First-principles data

PBEsol predicts that the V_Si[0] defect (next to 1 Mo, 5 Si and 4 Ti) in Mo2WTiSi8 (P4/mmm) (48-atom cell, chemical potentials of the pure elements) has a formation enthalpy of 2.79 eV.

HSE06 gives a neutral Ag vacancy (next to 5 Ag, 2 Al and 5 Cu) in Ag5Cu6Al (Cm) (36-atom cell, from the pure elements) (remark: doubtful: it includes the strain energy of another functional's geometry) a formation enthalpy of 0.69 eV.

r2SCAN predicts that the V_Gd[0] defect in BiGdO3 (Cm) (30-atom cell, chemical potentials of the pure elements) has a formation enthalpy of 11.92 eV.

r2SCAN predicts that the V_S[0] defect in ZrPS (C2/m) (30-atom cell, chemical potentials of the pure elements) has a formation enthalpy of 2.66 eV.

PET-OMat-S (machine-learned potential) gives the V_N[0] defect in In2CdGeN4 (I-42m) (32-atom cell, chemical potentials of the pure elements) a formation enthalpy of 1.24 eV.

MACE-MPA-0 (machine-learned potential) predicts that the Fe_Si[0] defect in full-Heusler Fe2ZrSi (32-atom cell, chemical potentials of the pure elements) has a formation enthalpy of 1.87 eV.

r2SCAN predicts that the Fe_Ni[0] defect (next to 4 Fe and 8 Ni) in Ni5Fe2Cr (I4/mmm) (32-atom cell, chemical potentials of the pure elements) (remark: doubtful: it includes the strain energy of another functional's geometry) has a formation enthalpy of 0.10 eV.

HSE06 predicts that the V_P[0] defect (site 2 of 2) in Al6P2AsSb3 (P3m1) (48-atom cell, chemical potentials of the pure elements) (remark: doubtful: it includes the strain energy of another functional's geometry) has a formation enthalpy of 4.09 eV.

MACE-MPA-0 (machine-learned potential) gives the V_Y[0] defect in Ag6Y2Ca (P6/mmm) (27-atom cell, chemical potentials of the pure elements) a formation enthalpy of 2.40 eV.

vdW-DF-cx gives the Cu_i[0] defect in GaCu2Hf2 (P4/mbm) (30-atom cell, chemical potentials of the pure elements) (remark: doubtful: it includes the strain energy of another functional's geometry) a formation enthalpy of 0.57 eV.

r²SCAN+rVV10 predicts that the V_Nb[0] defect in Mn3NbTi2 (P4/mmm) (24-atom cell, chemical potentials of the pure elements) (remark: doubtful) has a formation enthalpy of 3.22 eV.

HSE06 gives the V_N[0] defect (site 2 of 4) in ordered Sc0.625In0.375N (P2/m) (32-atom cell, chemical potentials of the pure elements) (remark: doubtful: it includes the strain energy of another functional's geometry) a formation enthalpy of 2.99 eV.